Neutral interstitial Ta in trigonal ordered Ta0.5Nb0.5SiC2 in P3m1 (vs. pure elements, 32 atoms/cell) was studied in MACE-MPA-0 (machine-learned potential), where its formation enthalpy equals 2.30 eV. Within r2SCAN, Al2AsP in P-4m2 is found to have a total (electronic + ionic) dielectric constant of 9.8. Neutral interstitial Ge in monoclinic SnSi5Ge5C in Pm (24-atom simulation cell) was studied in GFN1-xTB (tight binding), where its electronic DOS in a window of about ±0.4 eV centered on the Fermi energy equals 0.192 states/eV per atom. The (100) surface plane of tetragonal YCuCoP2 in I-4m2 (slab thickness = 5.8 Å) was studied in PBEsol, where its electronic DOS in a window of about ±0.2 eV centered on the Fermi energy equals 0.728 states/eV per atom. trigonal CrMnSe2 in P-3m1 was studied in PBE (remark: not the ground state), where its lowest optical phonon frequency at Γ (imaginary shown as negative) equals 137.8 1/cm. orthorhombic Ta2CN in Imm2 was studied in PBEsol, where its electronic DOS in a window of about ±0.4 eV centered on the Fermi energy equals 0.485 states/eV per atom and its ΔH_mix relative to TaC (P-6m2) and TaN (P-6m2) equals -37.81 meV atom⁻¹. monoclinic Al2InNP2 in Pm was studied in r2SCAN, where its atomic volume equals 18.2 Å³ per atom. Within LDA, the (10-10) surface plane of hexagonal WN in P63mc (slab thickness = 5.0 Å) is found to have a work function of 5.22 eV. In the lab, WN (phase not stated) shows a work function of 5 eV (capacitor top electrode material). Within PBE+rVV10L, the (0001) surface plane of ilmenite-type MgGeO3 in R-3 (slab thickness = 9.2 Å) is found to have an electron affinity χ of 2.08 eV. rhombohedral InAlO3 in R32 was studied in MACE-MPA-0 (machine-learned potential), where its elastic tensor component C44 equals 79.93 GPa, its Poisson's ratio from the Hill-averaged bulk and shear moduli equals 0.299, its speed of sound (longitudinal, polycrystalline) equals 7.198 km/s, its v_t (polycrystal) equals 3.855 km/s and its Debye temperature Θ_D from the average sound velocity equals 579.1 K. InGa2P2Sb in P3m1 was studied in PBEsol, where its atomic volume equals 24.5 Å³ per atom. Within revPBE, the (11-20) surface plane of rhombohedral ordered Si0.5Ge0.25Sn0.25 in R3m (8.2 Å film with H-terminated surfaces) is found to have an ionization potential (IP) of 4.56 eV. Within PBE, a Cl-on-S substitution (next to 2 Pt and 1 Sn) in orthorhombic SnPtS2Se2 in Imm2 (6.25% Cl substitution) is found to have a cell length a of 7.425 Å, a unit-cell parameter b of 7.597 Å, a lattice constant c of 10.53 Å, a mean dopant–neighbour distance over the 3 closest atoms of 2.666 Å and a relative change in volume per atom of 0.115 %. Within PBEsol, ZnSn3Te4 in Pm-3m is found to have an atomic volume of 29.1 Å³ per atom. Within SevenNet-0 (machine-learned potential), monoclinic TiSiGe in P2/c is found to have a formation energy from the elements of -0.51 eV atom⁻¹. Within PET-OMAD-S (machine-learned potential), the neutral Ti vacancy (next to 3 C and 3 N) in trigonal Ti3CN2 in P-3m1 (vs. pure elements, 24 atoms/cell) is found to have a formation enthalpy of 5.88 eV. The (11-20) surface plane of trigonal ZrSiC2 in P3m1 (slab thickness = 8.2 Å) was studied in PBEsol (remark: doubtful: the cells may differ in a second way, such as a distortion that only some of them made, so their differences needn't come from the stated change), where its surface energy γ equals 1.30 J/m^2. Within PET-OMat-S (machine-learned potential), monoclinic Co2NiPtSi8 in P2/m is found to have an atomic volume of 13.7 Å³ per atom. tetragonal GdYN2 in P4/mmm was studied in PET-OMat-S (machine-learned potential), where its lowest optical phonon frequency at Γ (imaginary shown as negative) equals 118.5 1/cm. A Hf-on-Ti substitution in a sheet of TiSe2 (14.3% Hf substitution) was studied in PBE (remark: doubtful), where its electronic DOS in a window of about ±0.4 eV centered on the Fermi energy equals 0.250 states/eV per atom. The (100) surface plane of C54 TiGe2 (slab thickness = 11.2 Å) was studied in LDA, where its theoretical bandgap energy equals 0.00 eV. In experiments on bulk TiGe2 (Fddd), the band gap is 0 eV (metallic, no gap). The (11-20) surface plane of N-phase NaNbO3 (slab thickness = 11.0 Å) was studied in PBE (remark: doubtful: it includes the strain energy of another functional's geometry), where its surface energy γ equals 0.77 J/m^2. Within r2SCAN, the (111) surface plane of cubic GdPt3 in Pm-3m (slab thickness = 7.1 Å) is found to have a work function of 4.37 eV. Within PBE, the (11-20) surface of FePd in R-3m (8.0 Å film) (remark: doubtful: it includes the strain energy of another functional's geometry) is found to have a surface energy γ of 1.80 J/m^2.